Calculated properties

Formula & Symmetry & Method & Result \\
\hline
cubic CrRh$_3$S$_4$ & #215 & r2SCAN meta-GGA & interband ε2 (3 eV) 11; interband ε2 (5 eV) 2.6 \\
Cs3Mn2H9 & P63/mmc & r2SCAN meta-GGA & energy of formation -0.22 eV per atom \\